Task: estimate the DFT-PBEsol result for Pd2CuCo9 (Immm, no. 71).
Answer: ΔH_mix relative to Co3Pd (I4/mmm) and Co3Cu (I4/mmm) 1.316 meV/atom, Hill-averaged Poisson ratio 0.305, longitudinal wave velocity of the polycrystalline aggregate 5.994 km/s, S-wave velocity of the polycrystalline material 3.175 km/s and Debye temperature (elastic) 471.1 K